Computed values

* ABC thermal ALD cycle for Ru on Ru(10-15) (A = Ru(tmm)(CO)<sub>3</sub>, B = O<sub>2</sub>, C = H<sub>2</sub>), doses: 10 Pa for 2 s then 100 Pa for 10 s then 100 Pa for 10 s, with 5 s purges, tmm: trimethylenemethane: a mean-field microkinetic model on RPBE//rev-vdW-DF2 (worse than guessing on published processes) (remark: this model missed its lab check; every site acts as a step edge in the model; the precursor already loosens a ligand as it lands; the model has no sink for the precursor's carbon, so any that stays limits growth; self-limited growth) net Ru GPC at 200 °C 4.9 atoms/nm²